Calculated properties

According to r2SCAN+rVV10, C10H2F4O2S [P-1] has a principal component of the electric field gradient at the sulfur site of 17.3 ×10²¹ V/m², an EFG asymmetry parameter η at the S site of 0.69, a S quadrupolar coupling constant C_Q (absolute value) of 29.0 MHz and a position of the highest-frequency peak in the sulfur NQR spectrum of 15.6 MHz. At the r²SCAN level, Ni2SnAs [Pmmn] shows a principal component of the electric field gradient at the nickel site of -2.78 ×10²¹ V/m², an EFG asymmetry parameter η at the Ni site of 0.09, a Ni quadrupolar coupling constant C_Q (absolute value) of 10.9 MHz, a position of the highest-frequency peak in the nickel NQR spectrum of 5.44 MHz, a principal component of the electric field gradient at the tin site of 8.04 ×10²¹ V/m² and an EFG asymmetry parameter η at the Sn site of 0.32. At the r²SCAN level, K2S2O7 [C2/c] shows a principal component of the electric field gradient at the potassium site of 1.30 ×10²¹ V/m², an EFG asymmetry parameter η at the K site of 0.87, a K quadrupolar coupling constant C_Q (absolute value) of 1.89 MHz, a position of the highest-frequency peak in the potassium NQR spectrum of 1.06 MHz, a principal component of the electric field gradient at the sulfur site of 7.91 ×10²¹ V/m² and an EFG asymmetry parameter η at the S site of 0.11. At the r²SCAN level, Pb2BiAlS5 [Cmc2_1] shows a principal component of the electric field gradient at the bismuth site of -5.11 ×10²¹ V/m², an EFG asymmetry parameter η at the Bi site of 0.97, a Bi quadrupolar coupling constant C_Q (absolute value) of 52.2 MHz, a position of the highest-frequency peak in the bismuth NQR spectrum of 7.99 MHz, a principal component of the electric field gradient at the aluminum site of -1.37 ×10²¹ V/m² and an EFG asymmetry parameter η at the Al site of 0.37. At the r²SCAN level, matlockite (PbClF) shows a principal component of the electric field gradient at the lead site of 3.64 ×10²¹ V/m², an EFG asymmetry parameter η at the Pb site of 0.00, a principal component of the electric field gradient at the chlorine site of -2.95 ×10²¹ V/m², an EFG asymmetry parameter η at the Cl site of 0.00, a Cl quadrupolar coupling constant C_Q (absolute value) of 5.83 MHz and a position of the highest-frequency peak in the chlorine NQR spectrum of 2.92 MHz. According to r²SCAN, CaLaPt [Amm2] has a principal component of the electric field gradient at the calcium site of -4.06 ×10²¹ V/m², an EFG asymmetry parameter η at the Ca site of 0.52, a Ca quadrupolar coupling constant C_Q (absolute value) of 4.01 MHz, a position of the highest-frequency peak in the calcium NQR spectrum of 0.835 MHz, a principal component of the electric field gradient at the lanthanum site of 10.2 ×10²¹ V/m² and an EFG asymmetry parameter η at the La site of 0.86. According to r²SCAN, BaIr2Zn5 [Immm] has a principal component of the electric field gradient at the barium site of -11.6 ×10²¹ V/m², an EFG asymmetry parameter η at the Ba site of 0.46, a Ba quadrupolar coupling constant C_Q (absolute value) of 66.3 MHz and a position of the highest-frequency peak in the barium NQR spectrum of 34.3 MHz. According to r2SCAN+U+rVV10, CsVI3 [P63/mmc] has a principal component of the electric field gradient at the cesium site of 2.66 ×10²¹ V/m², an EFG asymmetry parameter η at the Cs site of 0.00, a Cs quadrupolar coupling constant C_Q (absolute value) of 0.220 MHz, a position of the highest-frequency peak in the cesium NQR spectrum of 0.047 MHz, a principal component of the electric field gradient at the vanadium site of -0.191 ×10²¹ V/m² and an EFG asymmetry parameter η at the V site of 0.03.